DFT results

| Formula | Space group | Case | Theory | Remark | Isotropic hyperfine interaction with the ²⁹Si nucleus [MHz] | Axial component b of the ²⁹Si hyperfine tensor (A∥ = a + 2b) [MHz] |
|---|---|---|---|---|---|---|
| α-quartz SiO2 | P3221 | As on Si's site next to a vacancy of Si, charge 0, spin 1/2, about C1 symmetry, nucleus: Si with 4 O at 1.60 to 1.69 Å, 2.44 Å from the atom with the most spin | r2SCAN on HSE06 geometries | the isotropic part lacks core polarization | 12.1 | 0.72 |
| diamond cubic Si | Fd-3m | Cl on Si's site, charge +2, spin 1/2, about C2v symmetry, nucleus: Si with 4 Si at 2.35 to 2.37 Å, 3.54 Å from the atom with the most spin, mean of 2 alike | DD-PBE0 on HSE06 geometries | the isotropic part lacks core polarization | -12.9 | -0.97 |
| β-Si$_3$N$_4$ | - | v$_\text{N}$-v$_\text{Si}$ complex, charge 0, spin 1/2, on the N site with 3 Si at a mean 1.73 Å, about Cs symmetry, nucleus: Si with 4 N at 1.62 to 1.78 Å, 3.39 Å from the atom with the most spin, mean of 2 alike | PBEsol on HSE06 geometries | the isotropic part lacks core polarization | 5.21 | -0.44 |
| 4H-SiC | P6$_3$mc, #186 | Mn$_\text{Si}$ center, 4H polytype, charge +1, spin 1, on the hexagonal site of Si, about C3v symmetry, nucleus: Si with 4 C at 1.87 to 1.90 Å, 3.11 Å from the atom with the most spin, mean of 3 alike | r2SCAN on HSE06 geometries | may be spin-contaminated; the isotropic part lacks core polarization | -9.10 | -1.09 |
| zinc-blende SiGe | F-43m | interstitial Si, an ordered alloy, charge +1, spin 1/2, about C1 symmetry, nucleus: Si with 5 Ge at 2.37 to 2.69 Å, 4.88 Å from the atom with the most spin | r2SCAN on HSE06 geometries | this charge is never the stable one; sensitive to the k-mesh; rough, as it's sensitive to the k-mesh; the isotropic part lacks core polarization | -22.9 | -3.44 |
| sinoite (Si$_2$N$_2$O) | - | Ti$_\text{Si}$ center, charge -2, spin 1, about C1 symmetry, nucleus: Si with 1 O at 1.64 Å and 3 N at 1.64 to 1.75 Å, 3.01 Å from the atom with the most spin | DD-PBE0 on HSE06 geometries | this charge is never the stable one; the ground state is unsure; the isotropic part lacks core polarization | -14.1 | -0.56 |